DFT results

Crystal & Space group & Case & Functional & Remark & Result \\
\hline
alpha-quartz silica & - & complex formed by an Al substitutional on Si and an O monovacancy (AlSi–VO), charge +1 & r²SCAN & - & Bader charge of O (one atom 5.1 Å from the defect's centre) -1.62 e; Bader charge of Si (mean over 3 atoms 5.2 Å from the defect's centre) 3.22 e; Bader charge of O (one atom 6.6 Å from the defect's centre) -1.61 e \\
HZO (HfZrO4) & No. 7 & complex formed by an Al substitutional on Zr and an O monovacancy (AlZr–VO), polar orthorhombic phase, Hf and Zr in alternate (001) planes, charge -1, on the O site with 2 Hf at 2.12 to 2.24 Å and 2 Zr at 2.15 to 2.26 Å, atom: O with 1 Al at 1.94 Å, 2 Hf at 2.05 to 2.24 Å and 1 Zr at 2.59 Å, 1.9 Å from the defect & r²SCAN & the vacancy's electrons may be shared out unevenly & Bader charge of O (ground state) -1.44 e; change in the Bader charge of O (from the perfect crystal) -0.10 e \\
bare (111)-oriented rhodium surface & - & O atom (in CO; bonded to C) of reacted COS (split into CO (on Rh) and S (on Rh)), coverage 1.01 per nm² & r²SCAN on r²SCAN+rVV10 geometries & other products may be lower & Bader charge of O (ground state) -1.10 e; Bader charge of O (with the core hole, counting its charge) -0.72 e; adsorbate's gain of Bader electrons with the core hole (which overstates the charge transfer) 0.87 \\
Ru(0001), with a quarter layer of O in hcp hollows (2×2) & - & surface O atom (bonded to 3 Ru, and to B of the adsorbate; 0.1 Å above the adsorbate-free surface's top heavy atom) beside intact adsorbed BMe3, coverage 0.99 per nm² & r²SCAN on r²SCAN+rVV10 geometries & - & Bader charge of O (ground state) -1.07 e; Bader charge of O (with the core hole, counting its charge) -0.76 e \\
bare β-Si3N4 (0001) surface & - & O atom (in C2H3O; bonded to C, and to Si of the surface) of reacted acetic acid (split into C2H3O (on N and Si) and OH (on Si)), coverage 0.67 per nm² & r²SCAN on r²SCAN+rVV10 geometries & the surface is metastable, as it has a lower form; other products may be lower & Bader charge of O (ground state) -1.35 e \\
bare (110)-oriented tungsten surface & - & O atom (in C8H10O2Ru; bonded to C, and to 2 W of the surface) of reacted tricarbonyl(2,3-dimethylbutadiene)ruthenium (split into C8H10O2Ru (on W) and CO (on W)), coverage 0.88 per nm² & r²SCAN on r²SCAN+rVV10 geometries & other products may be lower & Bader charge of O (ground state) -1.14 e; Bader charge of O (with the core hole, counting its charge) -0.76 e; adsorbate's gain of Bader electrons with the core hole (which overstates the charge transfer) 0.81 \\
bare (0001) surface of α-Al2O3 & - & surface O atom (bonded to 3 Al, and to Hf of the adsorbate; level with the adsorbate-free surface's top heavy atom) beside the adsorbed product of the step HfCl3* → HfCl2* + Cl* (earlier: HfCl4 dissociates at its bond to Cl), coverage 0.73 per nm² & r²SCAN on r²SCAN+rVV10 geometries & the product may have lower forms & Bader charge of O (ground state) -1.59 e; Bader charge of O (with the core hole, counting its charge) -0.93 e \\
bare monoclinic HfO2(-111) & - & surface O atom (bonded to 2 Hf, and to C of the adsorbate; level with the adsorbate-free surface's top heavy atom) beside intact adsorbed acetylacetone (enol), coverage 0.76 per nm² & r²SCAN on r²SCAN+rVV10 geometries & at best metastable, as a reacted form is lower & Bader charge of O (ground state) -1.27 e; Bader charge of O (with the core hole, counting its charge) -0.75 e \\
pristine am-InGaZnO4 surface & - & surface O atom (bonded to O, Zn and In; 2.6 Å below the adsorbate-free surface's top heavy atom) beside reacted F2 (split into F (on Ga and Zn) and F (on Zn)), coverage 0.86 per nm² & r²SCAN on r²SCAN+rVV10 geometries & one small patch, and a learned potential made the glass; other products may be lower & Bader charge of O (ground state) -0.65 e; Bader charge of O (with the core hole, counting its charge) -0.41 e \\
copper (Cu) & No. 225 & O interstitial (O_i), most stable site, O next to 6 Cu & r²SCAN & - & Bader charge of O -1.13 e; Bader volume of O 8.2 Å³ \\
bare (10-10) face of AlN & - & O atom (bonded to Mo, and to Al of the surface) of intact adsorbed MoO2Cl2, coverage 1.08 per nm² & r²SCAN on r²SCAN+rVV10 geometries & partly dissociated, with a bond stretched by over 18%; at best metastable, as a reacted form is lower & Bader charge of O (ground state) -1.13 e \\
bare MgO(100) & - & surface O atom (bonded to 4 Mg, and to Si of the adsorbate; 0.5 Å above the adsorbate-free surface's top heavy atom) beside intact adsorbed SiCl4, coverage 0.71 per nm² & r²SCAN on r²SCAN+rVV10 geometries & a bond of the surface opens & Bader charge of O (ground state) -1.67 e; Bader charge of O (with the core hole, counting its charge) -0.97 e \\
hydroxylated m-ZrO2(-111) at a bridging OH coverage of 4.5 nm⁻² & - & O atom (in C3H5O2; bonded to C, and to Zr of the surface) of reacted EtCOOH (split into C3H5O2 (on Zr) and H (on O)), coverage 0.75 per nm² & r²SCAN on r²SCAN+rVV10 geometries & other products may be lower & Bader charge of O (ground state) -1.29 e; Bader charge of O (with the core hole, counting its charge) -0.75 e; adsorbate's gain of Bader electrons with the core hole (which overstates the charge transfer) 0.21 \\
0.25 ML O(fcc)/Ir(111)-(2×2) & - & surface O atom (bonded to Ir, and to Si of the adsorbate; 0.8 Å above the adsorbate-free surface's top heavy atom) beside reacted SiH2 (split into SiH (on Ir and O) and H (on Ir)), coverage 0.98 per nm² & r²SCAN on r²SCAN+rVV10 geometries & other products may be lower & Bader charge of O (ground state) -1.26 e; Bader charge of O (with the core hole, counting its charge) -0.83 e \\
rutile tin dioxide & - & Sn monovacancy (VSn), charge -4, atom: O with 2 Sn at 1.92 to 1.95 Å, 2.2 Å from the defect & r²SCAN & - & Bader charge of O (ground state) -1.25 e; change in the Bader charge of O (from the perfect crystal) 0.04 e \\
bixbyite indium oxide & No. 206 & complex formed by a H interstitial and interstitial O (H_i–O_i), charge -1 & r²SCAN & - & Bader charge of O (one atom 0.5 Å from the defect's centre) -1.26 e; Bader charge of In (mean over 3 atoms 2.3 Å from the defect's centre) 1.96 e; Bader charge of O (mean over 3 atoms 2.4 Å from the defect's centre) -1.28 e; Bader charge of O (mean over 3 atoms 2.7 Å from the defect's centre) -1.29 e; Bader charge of In (mean over 3 atoms 3.1 Å from the defect's centre) 1.92 e; Bader charge of O (mean over 2 atoms 3.3 Å from the defect's centre) -1.28 e \\
hafnon (hafnium silicate) & - & complex formed by a N substitutional on O and an O monovacancy (NO–VO), charge +1 & r²SCAN & - & Bader charge of O (one atom 3.5 Å from the defect's centre) -1.60 e; Bader charge of Hf (one atom 3.5 Å from the defect's centre) 2.70 e; Bader charge of O (one atom 3.7 Å from the defect's centre) -1.48 e; Bader charge of O (one atom 3.8 Å from the defect's centre) -1.48 e; Bader charge of O (one atom 3.9 Å from the defect's centre) -1.48 e; Bader charge of O (mean over 2 atoms 4.0 Å from the defect's centre) -1.48 e \\
bare (010) surface of NiSi (space group Pnma, b < a and b < c) & - & O atom (bonded to H and O, and to Si of the surface) of intact adsorbed H2O2, coverage 0.89 per nm² & r²SCAN on r²SCAN+rVV10 geometries & the thin slab distorts; the surface is metastable, as it has a lower form; at best metastable, as a reacted form is lower & Bader charge of O (ground state) -0.86 e; Bader charge of O (with the core hole, counting its charge) -0.67 e; adsorbate's gain of Bader electrons with the core hole (which overstates the charge transfer) 0.85 \\
bare (100) face of TiN & - & O atom (bonded to H and C, and to Ti of the surface; donating an H bond to N) of intact adsorbed EtOH, coverage 0.86 per nm² & r²SCAN on r²SCAN+rVV10 geometries & - & Bader charge of O (ground state) -1.24 e \\
hydroxylated (0001) surface of wurtzite ZnO with 5.6 bridging OH groups per nm² & - & O atom (in C2H5O3Zn; bonded to C and O) of the adsorbed product of the step O-ZnEt* + O3 → O-Zn(OOOEt)* (earlier: ZnEt2 binds at O-H and loses Et as C2H6), coverage 0.92 per nm² & r²SCAN on r²SCAN+rVV10 geometries & the slab has an unscreened polarization field; the product may have lower forms; less sure, as electrons probably drifted into a level that the hole pulls down & Bader charge of O (with the core hole, counting its charge) -0.39 e; adsorbate's gain of Bader electrons with the core hole (which overstates the charge transfer) 0.19 \\
Si(100)-(2×1), with one H on each dimer atom & - & O atom (in CH3O; bonded to C, and to Si of the surface) of reacted HCHO (turned into CH3O (with H from the slab, on Si)), coverage 0.85 per nm² & r²SCAN on r²SCAN+rVV10 geometries & other products may be lower & Bader charge of O (ground state) -1.39 e; Bader charge of O (with the core hole, counting its charge) -0.80 e; adsorbate's gain of Bader electrons with the core hole (which overstates the charge transfer) 0.23 \\
clean anatase TiO2(101) surface & - & surface O atom (bonded to Ti, and to Mo of the adsorbate; 0.3 Å above the adsorbate-free surface's top heavy atom) beside reacted MoF6 (split into F5Mo (on O and Ti) and F (on Ti)), coverage 0.86 per nm² & r²SCAN on r²SCAN+rVV10 geometries & other products may be lower & Bader charge of O (ground state) -0.91 e \\
rutile GeO2 & P42/mnm & Zr on Ge's site, charge 0 & r²SCAN & - & Bader charge of O (mean over 6 atoms 2.0 Å from the defect's centre) -1.31 e; Bader charge of Ge (mean over 2 atoms 2.9 Å from the defect's centre) 2.60 e; Bader charge of O (mean over 4 atoms 3.3 Å from the defect's centre) -1.30 e; Bader charge of O (mean over 3 atoms 3.5 Å from the defect's centre) -1.29 e; Bader charge of O (mean over 2 atoms 5.2 Å from the defect's centre) -1.29 e \\
one additional O atom incorporated in an amorphous WN matrix & - & in one cell, at the most stable site, with nearby atoms W 2.08, W 2.10, W 2.12, W 2.18 Å away & r²SCAN & a learned potential made the glass & Bader charge of O -1.20 e; rough partial volume of O 4.2 Å³; largest displacement of a host atom (one of W) 0.19 Å \\
C-type scandium oxide & - & Sc monovacancy (VSc), charge -3, on the Sc site with 6 O at 2.12 Å & r²SCAN & - & Bader charge of O (mean over 6 atoms 2.4 Å from the defect's centre) -1.31 e; Bader charge of Sc (mean over 6 atoms 3.2 Å from the defect's centre) 2.06 e; Bader charge of Sc (mean over 4 atoms 3.7 Å from the defect's centre) 2.05 e \\
2H-tungsten diselenide & - & complex formed by an O substitutional on Se and a H interstitial (O_Se–H_i), 2H polytype, at the measured lattice, charge +1, atom: O with 1 H at 0.97 Å and 3 W at 2.19 Å, part of the defect & r²SCAN & - & Bader charge of O (ground state) -1.29 e \\